Simulation summary

compound	method	remark	reaction energy for separately adsorbed reactants and products [eV]
decomposition of surface-bound SiHF<sub>3</sub> to surface-bound SiHF<sub>2</sub> and fluorine adatom on Rh(100)	rev-vdW-DF2	not checked against measurements	0.38
decomposition of surface-bound CH<sub>3</sub>O to surface-bound HCHO and hydrogen adatom on Ir(100)	r2SCAN+rVV10//rev-vdW-DF2	not checked against measurements	-0.54